DFT results

Tl-doped SiGe (F-43m, 7.3×10²⁰ cm⁻³, 3.12% of Si sites substituted), ordered alloy, neutral dopants in a periodic supercell, undoped r2SCAN lattice parameters, without SOC by r2SCAN meta-GGA (remark: not checked against measurements) => dopant scattering potential for holes (rms matrix element times cell volume, between states 0.57 Å⁻¹ apart and 0.34 eV from the band edge) 140 eV Å³
SiGe (F-43m) with B on 0.926% of the Ge sites (2.2×10²⁰ cm⁻³), ordered alloy, periodic array of neutral dopants, at the undoped r2SCAN lattice, no spin-orbit coupling by LAK on r2SCAN geometries (remark: not checked against measurements) => dopant scattering potential for holes (rms matrix element times cell volume, between states 0.38 Å⁻¹ apart and 0.14 eV from the band edge) 47 eV Å³
3C-SiC (F-43m) with Al on 6.25% of the Si sites (3.0×10²¹ cm⁻³), periodic array of neutral dopants, at the undoped r2SCAN lattice, no spin-orbit coupling by TASK on r2SCAN geometries (remark: not checked against measurements) => dopant scattering potential for holes (rms matrix element times cell volume, between states 1.02 Å⁻¹ apart and 0.17 eV from the band edge) 41 eV Å³
InAs:Si (F-43m, [Si] = 1.1×10²¹ cm⁻³, 6.25% of the As sublattice), regular array of uncharged dopant atoms, r2SCAN+rVV10-optimized cell of the undoped host, spin-orbit effects omitted by r2SCAN meta-GGA (remark: not checked against measurements) => dopant scattering potential for holes (rms matrix element times cell volume, between states 0.73 Å⁻¹ apart and 0.26 eV from the band edge) 98 eV Å³
GaAs:Si (F-43m, [Si] = 1.4×10²¹ cm⁻³, 6.25% of the As sublattice), periodic dopants in charge state q = 0, undoped lattice parameters from r2SCAN, w/o SOC by LAK on r2SCAN geometries (remark: not checked against measurements) => dopant scattering potential for holes (rms matrix element times cell volume, between states 0.78 Å⁻¹ apart and 0.29 eV from the band edge) 86 eV Å³
niobium-doped 2H-MoSe$_2$ (P63/mmc) at a doping level of 3.2×10²⁰ atoms/cm³ (2% Mo-site substitution), layered bulk, neutral dopants in a periodic supercell, undoped r2SCAN+rVV10 lattice parameters, without SOC by r2SCAN on r2SCAN+rVV10 geometries (remark: not checked against measurements) => dopant scattering potential for holes (rms matrix element times cell volume, between states 0.44 Å⁻¹ apart and 0.25 eV from the band edge) 110 eV Å³
Si (Fd-3m) with B on 0.463% of the Si sites (2.3×10²⁰ cm⁻³), periodic array of neutral dopants, at the undoped r2SCAN lattice, no spin-orbit coupling by TASK on r2SCAN geometries (remark: not checked against measurements) => dopant scattering potential for holes (rms matrix element times cell volume, between states 0.39 Å⁻¹ apart and 0.12 eV from the band edge) 49 eV Å³
Be-doped InAs (F-43m, 2.8×10²⁰ cm⁻³, 1.56% of In sites substituted), regular array of uncharged dopant atoms, r2SCAN+rVV10-optimized cell of the undoped host, spin-orbit effects omitted by r2SCAN meta-GGA (remark: not checked against measurements) => dopant scattering potential for holes (rms matrix element times cell volume, between states 0.45 Å⁻¹ apart and 0.17 eV from the band edge) 16 eV Å³
Cd-doped InP (F-43m, 3.1×10²⁰ cm⁻³, 1.56% of In sites substituted), regular array of uncharged dopant atoms, r2SCAN+rVV10-optimized cell of the undoped host, spin-orbit effects omitted by LAK on r2SCAN geometries (remark: not checked against measurements) => dopant scattering potential for holes (rms matrix element times cell volume, between states 0.46 Å⁻¹ apart and 0.16 eV from the band edge) 47 eV Å³
Si (Fd-3m) with Al on 3.12% of the Si sites (1.5×10²¹ cm⁻³), periodic array of neutral dopants, at the undoped r2SCAN lattice, no spin-orbit coupling by TASK on r2SCAN geometries (remark: not checked against measurements) => dopant scattering potential for holes (rms matrix element times cell volume, between states 0.82 Å⁻¹ apart and 0.32 eV from the band edge) 110 eV Å³
2H-WSe2 (P63/mmc) with V on 2% of the W sites (3.2×10²⁰ cm⁻³), bulk layered crystal, periodic array of neutral dopants, at the undoped r2SCAN+rVV10 lattice, no spin-orbit coupling by LAK on r2SCAN+rVV10 geometries (remark: not checked against measurements) => dopant scattering potential for holes (rms matrix element times cell volume, between states 1.16 Å⁻¹ apart and 0.22 eV from the band edge) 24 eV Å³
Si3Ge (P-4m2) with In on 2.08% of the Si sites (7.5×10²⁰ cm⁻³), ordered alloy, periodic array of neutral dopants, site beside 2 Si and 2 Ge, at the undoped r2SCAN lattice, site symmetry mm2, no spin-orbit coupling by r2SCAN meta-GGA (remark: not checked against measurements; another form is close in energy, and other methods may prefer it) => dopant scattering potential for holes (rms matrix element times cell volume, between states 0.57 Å⁻¹ apart and 0.32 eV from the band edge) 140 eV Å³
Zn-doped GaAs (F-43m, 8.1×10²⁰ cm⁻³, 3.7% of Ga sites substituted), periodic dopants in charge state q = 0, undoped lattice parameters from r2SCAN, w/o SOC by HSE06 on r2SCAN geometries (remark: not checked against measurements) => dopant scattering potential for holes (rms matrix element times cell volume, between states 0.64 Å⁻¹ apart and 0.34 eV from the band edge) 33 eV Å³
InAs (F-43m) with Zn on 6.25% of the In sites (1.1×10²¹ cm⁻³), periodic array of neutral dopants, at the undoped r2SCAN+rVV10 lattice, no spin-orbit coupling by HSE06 on r2SCAN geometries (remark: not checked against measurements) => dopant scattering potential for holes (rms matrix element times cell volume, between states 0.73 Å⁻¹ apart and 0.26 eV from the band edge) 35 eV Å³
Fd-3m germanium host with boron impurities at 3.12% occupancy of the Ge site (1.4×10²¹ cm⁻³), neutral dopants in a periodic supercell, undoped r2SCAN lattice parameters, without SOC, CBM taken at L by TASK on r2SCAN geometries (remark: not checked against measurements) => dopant scattering potential for holes (rms matrix element times cell volume, between states 0.78 Å⁻¹ apart and 0.40 eV from the band edge) 17 eV Å³
arsenic-doped 2H-WS$_2$ (P63/mmc) at a doping level of 7.7×10²⁰ atoms/cm³ (2.08% S-site substitution), layered bulk, neutral dopants in a periodic supercell, undoped r2SCAN+rVV10 lattice parameters, without SOC by HSE06 on r2SCAN+rVV10 geometries (remark: not checked against measurements) => dopant scattering potential for holes (rms matrix element times cell volume, between states 0.66 Å⁻¹ apart and 0.67 eV from the band edge) 50 eV Å³
InAs:Mg (F-43m, [Mg] = 1.1×10²¹ cm⁻³, 6.25% of the In sublattice), regular array of uncharged dopant atoms, r2SCAN+rVV10-optimized cell of the undoped host, spin-orbit effects omitted by HSE06 on r2SCAN geometries (remark: not checked against measurements) => dopant scattering potential for holes (rms matrix element times cell volume, between states 0.73 Å⁻¹ apart and 0.26 eV from the band edge) 18 eV Å³
Ga-doped SiGe (F-43m, 3.7×10²⁰ cm⁻³, 1.56% of Ge sites substituted), ordered alloy, neutral dopants in a periodic supercell, undoped r2SCAN lattice parameters, without SOC by r2SCAN meta-GGA (remark: not checked against measurements) => dopant scattering potential for holes (rms matrix element times cell volume, between states 0.49 Å⁻¹ apart and 0.26 eV from the band edge) 48 eV Å³
3C-SiC:B (F-43m, [B] = 1.5×10²¹ cm⁻³, 3.12% of Si sites), periodic dopants in charge state q = 0, undoped lattice parameters from r2SCAN, w/o SOC by HSE06 on r2SCAN geometries (remark: not checked against measurements) => dopant scattering potential for holes (rms matrix element times cell volume, between states 0.72 Å⁻¹ apart and 0.16 eV from the band edge) 25 eV Å³
Si3Ge (P-4m2) with B on 2.08% of the Ge sites (2.5×10²⁰ cm⁻³), ordered alloy, periodic array of neutral dopants, at the undoped r2SCAN lattice, no spin-orbit coupling by r2SCAN meta-GGA (remark: not checked against measurements) => dopant scattering potential for holes (rms matrix element times cell volume, between states 0.40 Å⁻¹ apart and 0.08 eV from the band edge) 53 eV Å³
C-doped InAs (F-43m, 6.6×10²⁰ cm⁻³, 3.7% of As sites substituted), regular array of uncharged dopant atoms, r2SCAN+rVV10-optimized cell of the undoped host, spin-orbit effects omitted by TASK on r2SCAN geometries (remark: not checked against measurements) => dopant scattering potential for holes (rms matrix element times cell volume, between states 0.60 Å⁻¹ apart and 0.28 eV from the band edge) 4 eV Å³
P-4m2 phase of Si$_3$Ge with gallium substituted for 6.25% of its germanium atoms (7.5×10²⁰ dopants per cm³), ordered alloy, neutral dopants in a periodic supercell, undoped r2SCAN lattice parameters, without SOC by LAK on r2SCAN geometries (remark: not checked against measurements) => dopant scattering potential for holes (rms matrix element times cell volume, between states 0.57 Å⁻¹ apart and 0.32 eV from the band edge) 79 eV Å³
7.6×10²⁰ cm⁻³ Al-doped SiC (polytype 3C, F-43m, Si-site dopant fraction 1.56%), periodic dopants in charge state q = 0, undoped lattice parameters from r2SCAN, w/o SOC by TASK on r2SCAN geometries (remark: not checked against measurements) => dopant scattering potential for holes (rms matrix element times cell volume, between states 0.62 Å⁻¹ apart and 0.14 eV from the band edge) 20 eV Å³
4H-SiC:B (P63mc, [B] = 1.3×10²¹ cm⁻³, 2.78% of Si sites), periodically repeated neutral dopants, h site coordinated by 4 C, r2SCAN lattice constants of the pristine host, site symmetry 3m, no SOC by r2SCAN meta-GGA (remark: not checked against measurements; another form is close in energy, and other methods may prefer it) => dopant scattering potential for holes (rms matrix element times cell volume, between states 0.79 Å⁻¹ apart and 0.27 eV from the band edge) 55 eV Å³
Fd-3m germanium host with aluminum impurities at 3.12% occupancy of the Ge site (1.4×10²¹ cm⁻³), neutral dopants in a periodic supercell, undoped r2SCAN lattice parameters, without SOC, CBM taken at L by HSE06 on r2SCAN geometries (remark: not checked against measurements) => dopant scattering potential for holes (rms matrix element times cell volume, between states 0.78 Å⁻¹ apart and 0.40 eV from the band edge) 67 eV Å³
GaN (P63mc) with Be on 1.39% of the Ga sites (6.1×10²⁰ cm⁻³), periodic array of neutral dopants, at the undoped r2SCAN lattice, no spin-orbit coupling by LAK on r2SCAN geometries (remark: not checked against measurements) => dopant scattering potential for holes (rms matrix element times cell volume, between states 0.40 Å⁻¹ apart and 0.08 eV from the band edge) 46 eV Å³
3C-SiC (F-43m) with In on 0.926% of the C sites (4.5×10²⁰ cm⁻³), periodic array of neutral dopants, at the undoped r2SCAN lattice, no spin-orbit coupling by r2SCAN meta-GGA (remark: not checked against measurements) => dopant scattering potential for holes (rms matrix element times cell volume, between states 0.48 Å⁻¹ apart and 0.05 eV from the band edge) 76 eV Å³
Cd-doped InAs (F-43m, 6.6×10²⁰ cm⁻³, 3.7% of In sites substituted), regular array of uncharged dopant atoms, r2SCAN+rVV10-optimized cell of the undoped host, spin-orbit effects omitted by r2SCAN meta-GGA (remark: not checked against measurements) => dopant scattering potential for holes (rms matrix element times cell volume, between states 0.60 Å⁻¹ apart and 0.28 eV from the band edge) 18 eV Å³
vanadium-doped 2H-WS$_2$ (P63/mmc) at a doping level of 3.7×10²⁰ atoms/cm³ (2% W-site substitution), layered bulk, neutral dopants in a periodic supercell, undoped r2SCAN+rVV10 lattice parameters, without SOC by r2SCAN on r2SCAN+rVV10 geometries (remark: not checked against measurements) => dopant scattering potential for holes (rms matrix element times cell volume, between states 0.46 Å⁻¹ apart and 0.34 eV from the band edge) 120 eV Å³
Ga-doped SiGe (F-43m, 2.2×10²⁰ cm⁻³, 0.926% of Ge sites substituted), ordered alloy, neutral dopants in a periodic supercell, undoped r2SCAN lattice parameters, without SOC by LAK on r2SCAN geometries (remark: not checked against measurements) => dopant scattering potential for holes (rms matrix element times cell volume, between states 0.38 Å⁻¹ apart and 0.14 eV from the band edge) 95 eV Å³
arsenic-doped 2H-MoS$_2$ (P63/mmc) at a doping level of 7.7×10²⁰ atoms/cm³ (2.08% S-site substitution), layered bulk, neutral dopants in a periodic supercell, undoped r2SCAN+rVV10 lattice parameters, without SOC by r2SCAN on r2SCAN+rVV10 geometries (remark: not checked against measurements) => dopant scattering potential for holes (rms matrix element times cell volume, between states 0.66 Å⁻¹ apart and 0.62 eV from the band edge) 47 eV Å³
phosphorus-doped 2H-WS$_2$ (P63/mmc) at a doping level of 7.7×10²⁰ atoms/cm³ (2.08% S-site substitution), layered bulk, neutral dopants in a periodic supercell, undoped r2SCAN+rVV10 lattice parameters, without SOC by r2SCAN on r2SCAN+rVV10 geometries (remark: not checked against measurements) => dopant scattering potential for holes (rms matrix element times cell volume, between states 0.66 Å⁻¹ apart and 0.67 eV from the band edge) 99 eV Å³